With HSE06, we obtain for AlBN2 (R3m) a theoretical band-gap energy of 4.47 eV.

Calculations on a N$_\text{i}^{0}$ center in Ta$_{3}$W$_{5}$ (#229) (supercell of 32 atoms) with HISS yield an electronic DOS in a window of about ±0.4 eV centered on the Fermi energy of 0.376 states/eV per atom.

Calculations on In$_{2}$Ga$_{3}$P$_{2}$Sb$_{3}$ (010) (#8) (slab thickness = 6.4 Å) with HSE06 yield a theoretical band-gap energy of 0.79 eV.

Calculations on a Bi$_\text{Se}$ center (site 1 of 3) in a sheet of Hf$_{2}$PtS$_{3}$Se$_{3}$ (1/9 substitution) with LDA (remark: doubtful) yield a work function of 5.22 eV.

Calculations on Pb$_{3}$Sn$_{2}$Se$_{5}$ (#71) with GAM (remark: doubtful: it includes the strain energy of another functional's geometry) yield an E$_{f}$ of -0.35 eV atom⁻¹.

With r2SCAN, we obtain for Mg$_{2}$ScVO$_{6}$ (#146) a lattice parameter a of 5.127 Å and a c-axis lattice parameter of 13.67 Å.

With r2SCAN, we obtain for the (111) surface of CmPd3 (Pm-3m) (9.4 Å film) (remark: not the ground state; doubtful: it includes the strain energy of another functional's geometry) a surface energy σ of 1.36 J/m2.

Calculations on a 2D sheet of Mo$_{2}$S$_{3}$Te (#26) (3-layer) with LDA (remark: doubtful) yield an EA of 6.07 eV.

Calculations on a Si$_\text{Al}$ center in Pt$_{2}$CuAl (#123) (dopant: Si, 25%) with PBEsol yield an electronic DOS in a window of about ±0.4 eV centered on the Fermi energy of 0.221 states/eV per atom.

Calculations on Ru substituting for In in chalcopyrite AgInS2 (I-42d) (1 in 8) with vdW-DF (remark: doubtful: it includes the strain energy of another functional's geometry) yield a substitution energy E$_{sub}$ of 2.32 eV.

With HSE06, we obtain for Zn$_{3}$STe$_{2}$ (#44) a theoretical direct band gap of 1.977 eV.

With rMS-RPBEl, we obtain for a Ni$_\text{Si}$ center in CoAl$_{6}$Si$_{2}$ (#157) (1/12 substitution) an electronic DOS in a window of about ±0.4 eV centered on the Fermi energy of 0.267 states/eV per atom.